Simulation summary

Calculations on CsSbCl6 (No. 148) (-2.4% biaxial strain parallel to (0001)) with DFT (PBEsol) (remark: without LO-TO splitting) yield a highest zone-center phonon frequency of 321 cm-1.
Calculations on Zn2SnSiSbAs3 (P1) with SevenNet-l3i5 (machine-learned potential) (remark: without LO-TO splitting) yield a highest zone-center phonon frequency of 319 cm-1.
With DFT (PBEsol), we obtain for Rb2NaRhI4Br2 (C2/m) (at 2 GPa) (remark: without LO-TO splitting) a highest zone-center phonon frequency of 267 cm-1.
With DFT (PBEsol), we obtain for HfZr2PbO8 (No. 121) (at 10 gigapascals) (remark: without LO-TO splitting) a highest zone-center phonon frequency of 692 cm-1.